Computed values

| formula | symmetry | system | functional | calculated smallest direct gap [eV] | lab value |
|---|---|---|---|---|---|
| Cu2CdSiS3Se | Cm | (010) surface, 15.5 Å film | HISS | 2.902 | - |
| (0 1 0)-oriented BeZnS₂ surface | Pmn2₁ | 7.2-Å-thick slab | DFT (LDA) | 3.055 | - |
| GeO2 | Pna21 | (010) surface, 7.2 Å film | DFT-HSE06 | 4.121 | bulk GeO2 (rutile, P42/mnm): band gap = 4.68 eV |
| (0 1 0)-oriented AgBi₂S₃F surface | P2₁/m | 5.9-Å-thick slab | DFT-r2SCAN | 1.184 | - |
| Pb₄SSe₂Te | C2/m | - | DFT-r2SCAN | 0.792 | - |
| (0 0 1)-oriented Ba₂SnTe₃ surface | C2/c | 18.1-Å-thick slab | HISS | 2.221 | - |
| (1 0 0)-oriented Ag₂HgSiSe₄ surface | I4̄2m | 11.7-Å-thick slab | DFT-HSE06 | 1.640 | - |
| (1 0 0)-oriented CdHg₂S₃ surface | Imm2 | 6.2-Å-thick slab | DFT-r2SCAN | 1.429 | - |
| (0 1 0)-oriented CdSiN₂ surface | Pna2₁ | 13.3-Å-thick slab | DFT-HSE06 | 2.992 | - |
| PoHgSe₂ | C2/m | two-dimensional crystal, layer number N = 1 | revTPSS | 1.649 | - |
| Sn2O3 | R-3 | sheet, 2 layers | rVV10 | 2.627 | - |
| CsLuTe2 | R-3m | (11-20) surface, 6.6 Å film | EV93 | 1.371 | - |
| (1 0 0)-oriented In₂GaAl₂As₅ surface | C2 | 9.2-Å-thick slab | optB88-vdW | 0.944 | - |
| Cu₂SiO₃ | Cmc2₁ | - | sX-LDA | 3.250 | - |
| (0 1 0)-oriented K₂PdF₃Br surface | Amm2 | 19.8-Å-thick slab | DFT-HSE06 | 2.566 | - |
| tin(IV) oxide (SnO₂) | Fd3̄m | (0 0 1) face, 8.9-Å-thick slab | HSE06@PBE | 2.665 | bulk SnO2 (rutile, P42/mnm): band gap = 3.7 eV (0 K) |